transition-state theory on HSE06-D3(BJ)//r²SCAN+rVV10 with a ωB97M-V cluster correction gives the reaction AsH3(g) → AsH2* + H* (dissociative adsorption) at the two atoms of the upper terrace's last dimer (bare Si and bare Si) on otherwise hydrogen-terminated Si(001) 2x1 surface with rebonded SB-type steps (4.73 nm² cell) (remark: r2SCAN+rVV10 missed its lab check on barriers) a lg(r/s⁻¹) per free surface site, gas → TS, 1 Torr, 400 °C of 2.5, a lg(r/s⁻¹) per free surface site, gas → TS, 1 Torr, 600 °C of 2.5, a lg(r/s⁻¹) per free surface site, gas → TS, 1 Torr, 800 °C of 2.6, a lg(r/s⁻¹) per free surface site, gas → TS, 1 Torr, 1000 °C of 2.7, a common logarithm of the rate constant in s⁻¹ for the adsorbed reactant to cross the barrier at 400 °C of 8.1 and a common logarithm of the rate constant in s⁻¹ for the adsorbed reactant to cross the barrier at 600 °C of 9.2.
transition-state theory on HSE06-D3(BJ)//r²SCAN+rVV10 with a ωB97M-V cluster correction gives the etch step (*O)SiF3 + HCl(g) → *OH + SiClF3(g) (HCl breaking the last Si-O back bond; once the site has reacted with 2 HF) on α-cristobalite SiO2(101) with a surface fluorine density of 4.9 nm⁻² (1.63 nm² cell) (remark: r2SCAN+rVV10 missed its lab check on barriers) a common logarithm of the rate in s⁻¹ per empty site for crossing the barrier from the gas at 1 Torr and 25 °C of -17.8, a common logarithm of the rate in s⁻¹ per empty site for crossing the barrier from the gas at 1 Torr and 250 °C of -9.4, a common logarithm of the rate in s⁻¹ per empty site for crossing the barrier from the gas at 1 Torr and 600 °C of -4.9, a log10 of the rate constant in s⁻¹ for passage from the adsorbed state through the TS at 25 °C of -11.9 and a log10 of the rate constant in s⁻¹ for passage from the adsorbed state through the TS at 250 °C of -2.1.